First-principles data

(100)-oriented CaCo$_{2}$BP surface (I4mm), 5.4 Å thick film by r2SCAN (remark: doubtful: it includes the strain energy of another functional's geometry) → surface energy γ 2.0 J/m²
Ag2CuSnSe4 (I-42m, no. 121), (100)-oriented surface, 5.7 Å thin film by SevenNet-l3i5 (machine-learned potential) → surface energy γ 0.4 J/m²
Zr2B (R3m), (11-20) surface, 9.5 Å film by vdW-DF3-opt1 (remark: doubtful: it includes the strain energy of another functional's geometry) → surface energy γ 2.3 J/m²
(110)-oriented Ba$_{2}$Sn$_{3}$O$_{8}$ surface (C2/m), 11.4 Å thick film by PBEsol → surface energy γ 0.8 J/m²
(100)-oriented SrIn$_{2}$I$_{4}$ surface (C2/m), 12.2 Å thick film by HSE12 (remark: doubtful: it includes the strain energy of another functional's geometry) → surface energy γ 0.0 J/m²
(10-10)-oriented CuAuO$_{2}$ surface (P6$_{3}$/mmc), 12.9 Å thick film by MACE-MPA-0 (machine-learned potential) → surface energy γ 0.3 J/m²
Ir2Ni (Pnma), (001) surface, 15.8 Å film by PET-OMat-S (machine-learned potential) → surface energy γ 2.3 J/m²
(11-20)-oriented ordered AlP$_{0.5}$As$_{0.5}$ surface (R-3m), 7.2 Å thick film by LDA (remark: doubtful: it includes the strain energy of another functional's geometry) → surface energy γ 0.9 J/m²
(11-20)-oriented La$_{2}$YSc surface (R3m), 5.3 Å thick film by PBEsol → surface energy γ 1.0 J/m²
(100)-oriented ordered Ga$_{0.5}$Al$_{0.5}$Sb surface (Pmn2$_{1}$), 13.0 Å thick film by MS1 (remark: doubtful: it includes the strain energy of another functional's geometry) → surface energy γ 0.5 J/m²
(110)-oriented CaMgLa$_{2}$ surface (P4/mmm), 14.1 Å thick film by HSE03+SOC (remark: doubtful: it includes the strain energy of another functional's geometry) → surface energy γ 0.7 J/m²
(010)-oriented InBiS$_{2}$ surface (C2/m), 7.4 Å thick film by HSE06 (remark: doubtful: it includes the strain energy of another functional's geometry) → surface energy γ 0.2 J/m²
(010)-oriented TaAu$_{5}$ surface (Amm2), 7.0 Å thick film by HSEsol (remark: doubtful: it includes the strain energy of another functional's geometry) → surface energy γ 1.4 J/m²
(110)-oriented MgNbCo$_{2}$ surface (Fm-3m), 6.3 Å thick film by PBEsol → surface energy γ 2.1 J/m²
Y3NiIn2Ga3 (P-62m), (10-10) surface, 18.4 Å film by HISS (remark: doubtful: it includes the strain energy of another functional's geometry) → surface energy γ 1.0 J/m²
(11-20)-oriented KBiTe$_{2}$ surface (R-3m), 4.5 Å thick film by MACE-MPA-0 (machine-learned potential) → surface energy γ 0.2 J/m²